crystal & space group & case & functional & remark & result \\
\hline
PdGa & P213 & holes & r2SCAN with spin–orbit coupling & The undoped crystal's own electrons and holes change the coefficient by 10 μV/K or more up to 10²¹ per cm³ at 300 K, up to 10²¹ at 600 K and up to 10²¹ at 900 K, and the second set's often at heavier doping and lower temperature too. Those values hang on the overlap, and on giving electrons and holes the same relaxation time. HSE06 gives these bands no gap & S (300 K, doping 1e+18 cm⁻³) 8 uV/K; S (300 K, doping 1e+19 cm⁻³) 8 uV/K; S (300 K, doping 1e+20 cm⁻³) 8 uV/K; S (300 K, doping 1e+21 cm⁻³) 10 uV/K \\
proustite (silver thioarsenite) & - & p-type carriers & r2SCAN with spin–orbit coupling & - & S (300 K, doping 1e+18 cm⁻³) 427 uV/K; S (300 K, doping 1e+19 cm⁻³) 234 uV/K; S (300 K, doping 1e+20 cm⁻³) 80 uV/K \\
AgBO2 & I-42d & electrons & r2SCAN with spin–orbit coupling & - & S (300 K, doping 1e+18 cm⁻³) -400 uV/K; S (300 K, doping 1e+19 cm⁻³) -210 uV/K; S (300 K, doping 1e+20 cm⁻³) -67 uV/K \\
AgAlGeS4 & I-4 & electrons & HSE06 with spin–orbit coupling & - & S (300 K, doping 1e+18 cm⁻³) -548 uV/K; S (300 K, doping 1e+19 cm⁻³) -363 uV/K; S (300 K, doping 1e+20 cm⁻³) -222 uV/K; S (300 K, doping 1e+21 cm⁻³) -97 uV/K \\